First-principles data

## Ge$_7$C (No. 44), neutral C$_\text{Ge}$ defect (site 2 of 7), 32-atom cell, C-rich
optPBE-vdW results
remark: doubtful: it includes the strain energy of another functional's geometry
E$_f$: 2.04 eV

## Y$_3$InS(1 0 0) surface (No. 63), 5.8 Å film
PBEsol results
density of states within about 0.2 eV of the Fermi energy: 0.983 states/eV per atom